- SrCaMnSeO6 [I-4]: DFT-PBEsol (remark: not the ground state; doubtful: the cell and its end members may not have kept one structure) Sr2MnSeO6–Ca2MnSeO6 mixing energy (I4/m endmembers as reference) 5.252 meV atom⁻¹